According to RPBE ΔSCF on r2SCAN+rVV10 geometries, a surface Cu atom (bonded to H and 8 Cu; level with the adsorbate-free surface's top heavy atom; one of 4 alike) beside the adsorbed product of the step H2O → OH* + H* (H2O dissociates at a bond to H) on clean Cu(100) (at a coverage of 0.99/nm²) (remark: the product may have lower forms) has a core-level Cu 2p3/2 binding energy (from the Fermi level, calibrated to one measured line) of 932.63 eV and a core-level Cu 2p3/2 binding-energy shift (relative to the substrate's own line) of -0.18 eV.